HISS run on diamond cubic Si (space group Fd-3m), Au on Si's site next to Sn on Si's site, net spin 2 μB at charge +1 and 1 μB at charge 0 (remark: the spin is unsure; such values missed their lab check) finished: Franck–Condon energy E_FC in final charge state +1, from the ground-state geometry of initial charge state 0 = 0.17 eV, Huang–Rhys factor S for relaxation in charge state +1 from the geometry of charge state 0 = 10, effective mode energy in charge state +1, one-dimensional +1/0 configuration coordinate = 16 meV, Franck–Condon energy E_FC in final charge state 0, from the ground-state geometry of initial charge state +1 = 0.16 eV, Huang–Rhys factor S for relaxation in charge state 0 from the geometry of charge state +1 = 9.8, effective mode energy in charge state 0, one-dimensional +1/0 configuration coordinate = 16 meV
HSE06 on r2SCAN geometries run on amorphous indium-zinc oxide (1:3 In:Zn), O atom (bonded to 4 Zn; 3.81 Å from the defect) at two interstitial H from a split H2 (charge 0; as one H on metal and a hydroxyl; the metals nearest to either H are Zn at 1.6 Å, Zn at 2.3 Å, Zn at 2.4 Å, Zn at 2.4 Å and Zn at 2.6 Å) (remark: such values missed their lab check; a learned potential made the glass) finished: C_Q(¹⁷O) = 0.88 MHz
PBEsol on r2SCAN+rVV10 geometries run on a free-standing (100) film of 8 cation layers cut from rock salt (Fm-3m) AlN, 2×2 cell, with 2 HF taken up on each face per 32 Å² cell (remark: not checked against measurements; it may have no barrier to the lower form; only metastable) finished: surface formation energy (mean of both faces, relative to the crystal and free HF at 0 K) = 0.16 J/m², energy relative to bulk wurtzite (P63mc) and isolated HF at 0 K = 227.7 meV per cation, adsorption energy per HF relative to the bare film (negative if favorable) = -1.368 eV
optB86b-vdW on r2SCAN geometries run on Mo3Al (space group Pm-3n), Ru atom occupying an Al lattice site (remark: not checked against measurements) finished: dissolution energy of Ru with elemental bulk Ru and Al as reference states = 1.57 eV
r2SCAN meta-GGA run on α-aluminium oxide (space group R-3c), La atom occupying an Al lattice site complexed with a Mg atom occupying an Al lattice site, global-minimum configuration found for each charge state (remark: not checked against measurements) finished: relaxation volume in charge state -1 with the Fermi level at the valence band maximum = 22.1 Å³, relaxation volume for q = -1, E_F at the CBM = 14.2 Å³, change in formation energy per unit tensile biaxial strain in the (001) plane for charge state -1 with the Fermi level at the valence band maximum = -815 meV/%, minimum ∂E_form/∂ε over orientations, uniaxial tension along [100] with lateral relaxation, charge state -1, Fermi level at E_v = -304 meV/%, max. dE_f/dε over orientations (uniaxial stress ∥ [100], tensile ε > 0, q = -1, E_F = E_VBM) = -276 meV/%
binary-encounter-Bethe (BEB) theory on Hartree-Fock orbitals with an ωB97M-V threshold run on gaseous GeMe3(OAc), name: (acetato)trimethylgermane (remark: not checked against measurements) finished: ⟨σ_ion v⟩ for Maxwellian electrons at kT_e = 2 eV = 2.5e-16 m³/s, ⟨σ_ion v⟩ for Maxwellian electrons at kT_e = 3 eV = 2.4e-15 m³/s, ⟨σ_ion v⟩ for Maxwellian electrons at kT_e = 5 eV = 1.9e-14 m³/s
HISS run on near-interface nitrogen vacancy in a-Al2O3/a-Si3N4, site in the amorphous Si3N4 film, 1.8 Å off interface 2, CN = 3 (Si) (remark: one site in one model; shallow levels aren't counted) finished: stable defect charge at E_F − E_V = 0, with E_V that of a-Si3N4 = 3 e, thermodynamically stable charge state for E_F at the a-Si3N4 CBM = -1 e
HISS run on interstitial H near the Ge(001)/Al2O3 interface, 0.3 Å into the Ge from interface 2, the lower (001) face of Ge against Al2O3, bonded to 1 O at charge +1, bonded to 1 O at charge -1 (remark: one site in one model; one charge is only metastable; its rebonding leaves an atom further out short of a bond; the same calculation in HSE06 missed its lab check) finished: +1/0 CTL with respect to the VBM of Ge = 2.54 eV
r2SCAN molecular dynamics run on (-111) surface of monoclinic HfO2, hydroxylated with 2.3 terminal and 2.3 bridging OH groups per nm², after exchange of OH for Br at 0.8 per nm², recoil ejection of Br from the surface, topmost Br, bonded to 3 Hf atoms of the slab, initial velocity along the outward normal, 1.31 nm² supercell, T = 0 K (remark: not checked against measurements; it probably comes clear as an ion, and the cost of making it neutral is counted; from the kinematics of one elastic head-on hit from behind, so not a sputtering threshold) finished: incident He ion energy E_i at which T_max reaches the recoil threshold = 30.3 eV, incident Ne ion energy E_i at which T_max reaches the recoil threshold = 8.55 eV, incident Ar ion energy E_i at which T_max reaches the recoil threshold = 6.19 eV, incident Kr ion energy E_i at which T_max reaches the recoil threshold = 5.51 eV, incident Xe ion energy E_i at which T_max reaches the recoil threshold = 5.85 eV, electron energy at which the maximum energy transfer T_max equals the threshold recoil energy = 172 keV
r2SCAN molecular dynamics run on bare bixbyite In2O3(111), recoil ejection of O from the surface, kick 25° from the outward normal at a random open azimuth to the outermost O, which has 3 O-In bonds to the surface, 1.78 nm² cell at 0 K, single trajectory after a 7.03 eV recoil finished: m(O) within the atomic spheres at t = 7.05 fs = 0.00 μB, m(O) within the atomic spheres at t = 14.23 fs = 0.00 μB, m(O) within the atomic spheres at t = 25.15 fs = 1.07 μB, m(O) within the atomic spheres at t = 38.99 fs = 1.24 μB, m(O) within the atomic spheres at t = 58.45 fs = 1.36 μB
r2SCAN ΔSCF on r2SCAN+rVV10 geometries run on bare Al(111) slab, Hf atom (bonded to 4 N, and to 2 Al of the surface) of intact adsorbed Hf(NEtMe)4, surface coverage 0.69 nm⁻² (remark: not checked against measurements; less sure for a transition metal in a compound) finished: core-level Hf 4f7/2 binding-energy shift (relative to Hf bonded to 4 N in gaseous Hf(NEtMe)4, after adding the adsorbate-free surface's work function) = -0.15 eV, initial-state part of the Hf 4f7/2 shift (relative to Hf bonded to 4 N in gaseous Hf(NEtMe)4, after adding the adsorbate-free surface's work function) = 2.26 eV, final-state (screening) part of the Hf 4f7/2 shift (relative to Hf bonded to 4 N in gaseous Hf(NEtMe)4, after adding the adsorbate-free surface's work function) = -2.41 eV
r2SCAN meta-GGA run on magnesia (space group Fm-3m), Hg atom occupying a Mg lattice site, spin magnetic moments of 2 and 1 μB in charge states +2 and +1, respectively (remark: one charge would lose its carrier to a band; from an extrapolated curve; such values missed their lab check) finished: Franck–Condon energy E_FC in final charge state +2, from the ground-state geometry of initial charge state +1 = 0.76 eV, Huang–Rhys factor S for relaxation in charge state +2 from the geometry of charge state +1 = 11